Computed values

With HSE06, we obtain for the Ga₂V₂O₇(010) surface [C2/m] (4.3 Å thick) an electron affinity of 3.90 eV.

Calculations on the Ba₂In₂Bi₂P(010) surface [C2/m] (4.3 Å thick) with r2SCAN yield a mean distance to the nearest neighbour of 2.790 Å, a distance between the film's outermost nuclei of 2.366 Å and a shortest distance between two atoms of 2.534 Å.

Calculations on the (001) surface of VGe2O6 [C2/c] (10.4 Å film) with PBEsol yield a surface energy of 1.20 J/m².

With r2SCAN, we obtain for Cu12AlAg3 [Immm] (remark: doubtful: the k-mesh, or the interpolation on it, may be too coarse) a density of states within about 0.4 eV of the Fermi level of 0.288 states/eV per atom and an energy of mixing from Cu3Al and Cu3Ag in the Immm structure of -0.372 meV/atom.

With r2SCAN, we obtain for LaGaAl₃ [I4mm] a formation energy of -0.47 eV per atom.

Calculations on the ZnInSn(110) surface [F-43m] (18.6 Å thick) with WC (remark: doubtful: it includes the strain energy of another functional's geometry) yield a surface energy of 0.54 J/m².

With PBEsol, we obtain for the TiTa₅(010) surface [P2₁/m] (9.2 Å thick) a work function of 4.85 eV.

Calculations on a neutral tantalum monovacancy (next to 4 Pd, 6 Ta and 4 W) in Ta₅W₄Pd [P4/mmm] (40-atom supercell) with r2SCAN yield a largest shift of a host atom of 0.122 Å.